First-principles data

With r2SCAN+rVV10 with HSE06 band edges, we obtain for AlGaN₂ (100) [Pmc2₁] [wurtzite (11-20)] covered by HfO₂ (010) [Pbca] a valence offset (film less substrate) of -1.30 eV and a conduction offset (film less substrate) of 0.324 eV.

Calculations on the Ga₀.₇₅Al₀.₂₅N–AlN heterointerface (substrate: Al₀.₆₂₅Ga₀.₃₇₅N(10−10)) with HSE06+SOC (remark: this method failed a lab check: barrier for holes) yield a hole barrier from the first layer into the second of 0.697 eV.